rev-vdW-DF2 predicts that an antiparallel bilayer of PtSe2 on GaSe in AbbA BaC stacking (sites lettered from the bottom, anions in capitals, strained to a common lattice) (remark: not checked against measurements) has a valence band maximum with respect to the top-surface vacuum level of -5.663 eV and a conduction-band minimum (CBM) measured from the upper-surface vacuum level of -4.565 eV. transition-state theory on r²SCAN+rVV10 predicts that the etch step (*Si)SiF3 + HF(g) → *SiH + SiF4(g) (HF breaking the last Si-Si back bond; once the site has reacted with 2 HF) on Si(110) with a single hydrogen atom chemisorbed on each first-layer silicon atom (simulation box with 1.25 nm² in-plane area) (remark: this method missed its lab check on barriers) has a base-10 logarithm of the reaction rate in s⁻¹ per unoccupied site, starting from the gaseous reactant at 1 Torr and 25 °C of -18.5, a base-10 logarithm of the reaction rate in s⁻¹ per unoccupied site, starting from the gaseous reactant at 1 Torr and 250 °C of -9.5, a base-10 logarithm of the reaction rate in s⁻¹ per unoccupied site, starting from the gaseous reactant at 1 Torr and 600 °C of -4.6, a log base 10 of the per-second reaction rate constant of the adsorbed species at 25 °C of -12.8 and a log base 10 of the per-second reaction rate constant of the adsorbed species at 250 °C of -2.5.